{"formula": "rhombohedral In2O3", "case": "strontium on the indium site (Sr_In), 1 of 16 replaced", "xc": "PET-OMat-S (machine-learned potential)", "energy of substitution [eV]": -1.1}
{"formula": "BaGe3", "sg": "I4/mmm", "case": "strontium on the barium site (Sr_Ba) (12-fold site), 1 of 8 replaced", "xc": "HSE06", "remark": "doubtful: it includes the strain energy of another functional's geometry", "energy of substitution [eV]": 0.3}
{"formula": "Al4ScN5", "sg": "I-4m2", "case": "erbium on the scandium site (Er_Sc), 1 of 5 replaced", "xc": "SevenNet-0+D3(BJ) (machine-learned potential)", "energy of substitution [eV]": 0.9}
{"formula": "GaNbO4", "sg": "C2/m", "case": "S substituting for O (site 1 of 4), 1 in 24", "xc": "r²SCAN", "energy of substitution [eV]": 4.2}
{"formula": "Sn2NiCa2", "sg": "C2/m", "case": "aluminum on the tin site (Al_Sn) (9-fold site), 1 of 12 replaced", "xc": "r²SCAN", "energy of substitution [eV]": 1.0}
{"formula": "ZnAg4La", "sg": "F-43m", "case": "gold on the silver site (Au_Ag), 1 of 16 replaced", "xc": "r2SCAN+rVV10", "energy of substitution [eV]": -0.6}
{"formula": "β-V2O5", "sg": "P2_1/m", "case": "lead on the vanadium site (Pb_V) (4-fold site), 1 of 8 replaced", "xc": "r2SCAN+rVV10", "energy of substitution [eV]": 7.6}
{"formula": "AlZr4N3", "sg": "P6_3/mmc", "case": "carbon on the nitrogen site (C_N) (site 1 of 2), 1 of 18 replaced", "xc": "HSE06", "energy of substitution [eV]": 1.3}